GaAlPAs [R3m, #160], V(As)^{0} defect, vs. pure elements, 28 atoms/cell by LDA (remark: doubtful: it includes the strain energy of another functional's geometry) -> formation energy E_f 3.87 eV
TaWS4 [P-6m2], neutral S vacancy (next to 3 Ta), 24-atom cell, from the pure elements by PET-OMat-S (machine-learned potential) (remark: doubtful: it includes the strain energy of another functional's geometry) -> formation energy E_f 2.65 eV